Calculated properties

Formula	Case	Theory	Remark	Result
one Zn atom on free-standing monolayer h-BN with a single B vacancy whose 3 rim atoms are replaced by O	-	rev-vdW-DF2 on r2SCAN+rVV10 geometries	the same calculation in r2SCAN+rVV10 missed its lab check	binding energy (at its deepest site, against the free atom, positive if bound) 0.12 eV; energy relative to the free atom (at the transition state for passing through) 5.13 eV; energy relative to an adatom on the pristine sheet (at its deepest site) 0.00 eV; energy relative to an adatom on the pristine sheet (at the transition state for passing through) 5.25 eV
gas-phase dissociation SiCl3(NHtBu)⁻ → SiCl3 + NHtBu⁻	-	ωB97M-V//ωB97X-D3(BJ)	not checked against measurements	dissociation energy at 0 K 4.01 eV
the aqueous cleavage of the P-O bond of PO(OH)2-OSi(OH)3 (a cluster model of phosphosilicate glass) by water (helped by H3PO4)	3 further explicit waters, etchant at 1 mol/L, an alternative to the lowest path found, associative path	PBE0-D3(BJ)/SMD//B3LYP-D4	this method missed its lab check	Gibbs energy barrier at 25 °C (largest rise from the reactants or any minimum reached first) 118.9 kJ/mol
the gas-phase reaction Cu(hfac)2 → Cu(hfac)(CF3) + CF3C(O)CHCO	hfac: hexafluoroacetylacetonate	RPBE//PBE0-D3(BJ)	the same calculation in ωB97M-V missed its lab check on main-group barriers; a bond opens before this saddle, over an unknown barrier	activation enthalpy at 298 K (one step) 207.3 kJ/mol